{"formula": "0.5 µm thick InP layer with a doping concentration of 3 × 10¹⁶ cm⁻³", "xc": "diode avalanche simulation with ionisation coefficients from HSE06-matched PBE bands and PBE phonons", "reverse breakdown voltage [V]": 26.4}
{"formula": "NaLiMoO4", "sg": "Pnma", "xc": "DD-r2SCANH with spin-orbit coupling", "minimum direct energy gap less the fundamental gap with the dielectric-dependent hybrid DD-r²SCANH [eV]": 0.05}
{"formula": "HO–Si(O)–NH–Si–NH2 dimers at +1% strain", "xc": "GGA-PBE", "destabilisation due to strain and steric congestion [eV per dimer]": 0.29, "IE [eV]": 4.47}
{"formula": "Pd on Pd(100) at −2% strain, at 345 K and 0.001 ML/s", "xc": "VASP (PBE)", "diffusion barrier on the terrace [eV]": 0.698, "log10 of the number of islands per cm²": 12.45, "fraction of the seed layer still exposed at 1 ML [%]": 32.5, "share of atoms swapped into the seed layer [%]": 0.0}